First-principles data

We ran r²SCAN on the (10-10) surface plane of NaLi2LaP2 (P-3m1, trigonal) (11.1 Å thick) and found that its ionization energy is 4.04 eV.